Calculated properties

formula	symmetry	system	theory	remark	result
Al<sub>2</sub>PAs	Cm, no. 8	As-site Sn (SnAs) (site 3 of 3), 8.33% Sn	RPBE+D3	doubtful: the moment doesn't fit the electron count, so bands are partly filled on this k-mesh	total magnetic moment per cell 0.761 μB; max. atomic spin moment m<sub>s</sub> 0.106 μB
Ge<sub>7</sub>Si<sub>3</sub>	Cm, no. 8	Si-site B (BSi) (site 2 of 3), 1 in 9	PBE	-	substitutional energy 0.93 eV